{"compound": "CuZnSe₂", "space_group": "#156", "method": "r2SCAN", "bare Drude plasma energy [eV]": 3.28, "unscreened plasma energy (minimum over polarisation directions) [eV]": 2.72, "first (lowest) plasmon energy [eV]": 1.90, "transparency bandwidth above the plasmon resonance [eV]": 0.10, "solar absorptance at zero transmittance [%]": 57, "daylight transmittance of a 10 nm film [%]": 89}
{"compound": "ZrTiRh", "space_group": "Imma", "method": "r2SCAN", "bare Drude plasma energy [eV]": 3.35, "unscreened plasma energy (minimum over polarisation directions) [eV]": 3.24, "first (lowest) plasmon energy [eV]": 9.63, "plasmonic figure of merit −ε′/ε″ at 633 nm": 0.00, "solar absorptance at zero transmittance [%]": 40, "daylight transmittance of a 10 nm film [%]": 18}